Computed values

* Rb₂Pd₃Tl₄ (space group R-3m): DFT-PBEsol net spin moment 0.00 Bohr magnetons per atom
* Li2NiP2 (space group P21/c): DFT-r2SCAN net spin moment 0.00 Bohr magnetons per atom